DFT results

DFT (PBEsol) run on TlTaF6(11-20) surface (R-3m, no. 166), 11.6 Å film finished: E_vac − E_CBM = 3.65 eV
r2SCAN meta-GGA run on ordered CdS0.2Te0.8(010) surface (Cm, no. 8), 9.0 Å film finished: E_vac − E_CBM = 3.79 eV
HSEsol run on La2FeSnO6 (R-3), (11-20) surface, 5.8 Å film (remark: not the ground state) finished: E_vac − E_CBM = 3.77 eV
DFT-LDA run on SrWO4, (010) film, about 12 Å thick (on the ordered crystal's own axes) finished: E_vac − E_CBM = 3.38 eV